| formula | symmetry | theory | remark | net moment [μB per atom] |
|---|---|---|---|---|
| AgPb2Cu2V3O12 | I4_1/acd | r2SCAN+U | the magnetic order is undecided | 0.10 |
| LiMg2AlS4 | I-4 | r²SCAN | - | 0.00 |
| LiZr2Rh2CuSn2 | R3m | r2SCAN+rVV10 | - | 0.00 |
| MoO3·H2O | P1 | r2SCAN+rVV10 | - | 0.00 |